DFT results

## gas-phase electron-impact dissociative ionization e + AsOBr → AsO⁺ + Br + 2e
CCSD(T)//ωB97X-D3(BJ) results
remark: not checked against measurements
minimum energy thermochemically required for the reaction at 0 K: 11.05 eV

## the gas-phase dissociative ionization e⁻ + LaCl3(OH2) → LaCl3⁺ + H2O + 2 e⁻
ωB97M-V//ωB97X-D3(BJ) results
remark: not checked against measurements
minimum energy thermochemically required for the reaction at 0 K: 11.13 eV

## gas-phase dissociative electron attachment e⁻ + WOCl4(SMe2) → WCl4(SMe2) + O⁻
r2SCAN-D4//ωB97X-D3(BJ) results
remark: not checked against measurements
minimum energy thermochemically required for the reaction at 0 K: 4.50 eV

## polar dissociation of an isolated Ga(SiH3)3 molecule to Ga(SiH3)2⁺ and SiH3⁻ by electron impact
PBE0-D3(BJ)//ωB97X-D3(BJ) results
remark: not checked against measurements
minimum energy thermochemically required for the reaction at 0 K: 7.68 eV

## the gas-phase dissociative electron attachment e⁻ + SbOCl → SbO + Cl⁻
PBE0-D3(BJ)//ωB97X-D3(BJ) results
remark: not checked against measurements
minimum energy thermochemically required for the reaction at 0 K: -0.08 eV

## gas-phase dissociative ionization e⁻ + Ru(allyl)I(CO) → Ru(allyl)(CO)⁺ + I + 2 e⁻
B2GP-PLYP-D3(BJ)//ωB97X-D3(BJ) results
remark: not checked against measurements
minimum energy thermochemically required for the reaction at 0 K: 10.09 eV

## the gas-phase dissociative ionization e⁻ + Al(SiH3)Cl2 → AlCl2⁺ + SiH3 + 2 e⁻
ωB97M-V//ωB97X-D3(BJ) results
remark: not checked against measurements
minimum energy thermochemically required for the reaction at 0 K: 10.80 eV

## gas-phase dissociative ionization e⁻ + SiCl3(Me-amd) → SiCl2(Me-amd) + Cl⁺ + 2 e⁻, Me-amd: N,N'-dimethylacetamidinato
B2GP-PLYP-D3(BJ)//ωB97X-D3(BJ) results
remark: not checked against measurements
minimum energy thermochemically required for the reaction at 0 K: 17.47 eV